DFT results

[PBEsol+SOC] tetragonal InNiCo2 (space group P4/mmm, No. 123): calculated E_gap = 0.00 eV
[GGA-PBEsol] Ca6SSe3Te2 (space group C2/m): atomic volume = 26.8 A^3/atom